We ran PET-OMat-S (machine-learned potential) on W6Ag in C2/m and found that its ΔEf is 0.34 eV atom⁻¹.

We ran PET-MAD-S 1.6 (machine-learned potential) on Cd1 Hg5 Mg2 S8 in I-42m, #121 and found that its ΔEf is -0.66 eV atom⁻¹.

When Hf1 N1 Zr2 in Cmc21, #36 is calculated with MACE-MPA-0 (machine-learned potential), the ΔEf is -0.95 eV atom⁻¹.

When C1 N1 Nb2 Ru2 in Imma, #74 is calculated with r²SCAN, the ΔEf is -0.54 eV atom⁻¹.

We ran PBEsol on Mg3 Mo4 O16 Zn1 in C2, #5 and found that its ΔEf is -2.26 eV atom⁻¹.

We ran SCAN+rVV10 on LiAl5S4Se4 in P-42m (remark: doubtful: it includes the strain energy of another functional's geometry) and found that its ΔEf is -1.19 eV atom⁻¹.

We ran PBEsol on ScNi2Cu4 in I4/mmm and found that its ΔEf is -0.15 eV atom⁻¹.

When Al3 Au2 Hf2 Rh1 Zr1 in Amm2, #38 is calculated with r²SCAN+SOC (remark: doubtful: it includes the strain energy of another functional's geometry), the ΔEf is -0.83 eV atom⁻¹.

When Co1 Ir1 La1 P2 in I-4m2, #119 is calculated with PET-OMat-S (machine-learned potential), the ΔEf is -0.97 eV atom⁻¹.

We ran PET-OMat-S+D3(BJ) (machine-learned potential) on Al3 As4 Ga3 P2 in Pm, #6 and found that its ΔEf is -0.39 eV atom⁻¹.

We ran SevenNet-l3i5 (machine-learned potential) on Cr1 Cs2 H6 Mg1 in P-3m1, #164 and found that its ΔEf is -0.20 eV atom⁻¹.

When Co3 P2 Rh2 Sr1 in Cm, #8 is calculated with HSE06, the ΔEf is -0.39 eV atom⁻¹.

When Al3 In2 P2 Sb3 in Imm2, #44 is calculated with SCAN+rVV10 (remark: doubtful: it includes the strain energy of another functional's geometry), the ΔEf is -0.29 eV atom⁻¹.

We ran SevenNet-0 (machine-learned potential) on Co3 Fe3 Ni4 in P3m1, #156 and found that its ΔEf is 0.05 eV atom⁻¹.

When As1 Rh1 S1 in Pmn21, #31 is calculated with SOGGA (remark: doubtful: it includes the strain energy of another functional's geometry), the ΔEf is -0.66 eV atom⁻¹.

We ran vdW-DF-cx on Ga4Al3N7 in R3m (remark: doubtful: it includes the strain energy of another functional's geometry) and found that its ΔEf is -1.12 eV atom⁻¹.

When Au3 Sn3 Sr1 in Pmmn, #59 is calculated with SevenNet-0 (machine-learned potential) (remark: doubtful: it relaxed to a cell whose proportions differ from the given one's by over 8%), the ΔEf is -0.47 eV atom⁻¹.

When Ag1 Hg1 Rb1 Te2 in C2/m, #12 is calculated with PET-OMAD-S (machine-learned potential), the ΔEf is -0.41 eV atom⁻¹.

When Ni1 P2 Si1 in P3m1, #156 is calculated with r²SCAN+rVV10, the ΔEf is -0.27 eV atom⁻¹.

When Br4 Pb6 Se1 Te3 in P1, #1 is calculated with revTPSS (remark: doubtful: it includes the strain energy of another functional's geometry), the ΔEf is -0.64 eV atom⁻¹.

We ran r²SCAN on TiMn2Ga5 in I4/mmm and found that its ΔEf is -0.32 eV atom⁻¹.

When HfTa4Sb4 in I4/m is calculated with MS1 (remark: doubtful: it includes the strain energy of another functional's geometry), the ΔEf is -0.20 eV atom⁻¹.

We ran MACE-MPA-0 (machine-learned potential) on Ga2 La1 Sr1 in P21/m, #11 and found that its ΔEf is -0.51 eV atom⁻¹.

When B8 Os1 Pu2 Ru1 in Amm2, #38 is calculated with PBEsol (remark: not the ground state), the ΔEf is -0.60 eV atom⁻¹.

When HfPd2In in P4/mmm is calculated with PBEsol, the ΔEf is -0.65 eV atom⁻¹.

We ran rVV10 on a 2D sheet of Cl6 Mg1 V2 in C2/m, #12 (1-layer slab) (remark: not the ground state) and found that its ΔEf is -1.54 eV atom⁻¹.

We ran OFR2 on Bi1 Pb2 Pd10 Sb1 in I4/mmm, #139 (remark: doubtful: it includes the strain energy of another functional's geometry) and found that its ΔEf is -0.28 eV atom⁻¹.

When K2 S1 Sb2 Se2 Te1 in P1, #1 is calculated with PET-OMat-S (machine-learned potential), the ΔEf is -0.67 eV atom⁻¹.

When B3 N6 Na1 Pb3 Sr1 in R-3m, #166 is calculated with SCAN (remark: doubtful: it includes the strain energy of another functional's geometry), the ΔEf is -0.49 eV atom⁻¹.

When Ag3 Co1 Cu3 Ru1 in P2/m, #10 is calculated with r²SCAN (remark: doubtful), the ΔEf is 0.27 eV atom⁻¹.

When Cu3In in P63/mmc is calculated with r²SCAN+D3(BJ) (remark: doubtful: it includes the strain energy of another functional's geometry), the ΔEf is -0.01 eV atom⁻¹.

When Co2Pt2Cu in Imm2 is calculated with PBEsol, the ΔEf is 0.01 eV atom⁻¹.